[HSE06 ΔSCF on r2SCAN+rVV10 geometries] (0001) surface of AlN with three fluorine atoms for every four outermost aluminum atoms, surface Al atom (bonded to 3 N and F; 1.8 Å below the adsorbate-free surface's top heavy atom; one of 3 alike) beside reacted SiMe3Cl (split into C3H9Si (on F) and Cl (on Al)), coverage 1.00 per nm² (remark: its lab check passed, but had no case like this; the slab has an unscreened polarization field; the slab's own field lowers the top's lines by roughly 0.55 eV against the substrate's; other products may be lower): Al 2p3/2 CLS relative to the substrate component = 0.97 eV
[HSE06 ΔSCF on r2SCAN+rVV10 geometries] amorphous Al2O3 with 7.2 F per nm², surface Al atom (bonded to 2 F and 2 O, and to F of the adsorbate; 1.0 Å below the adsorbate-free surface's top heavy atom) beside reacted F2 (split into 2 × F (on Al)), coverage 0.90 per nm² (remark: its lab check passed, but had no case like this; one small patch, and a learned potential made the glass; the surface is metastable, as it has a lower form; other products may be lower): Al 2p3/2 CLS relative to the substrate component = 0.37 eV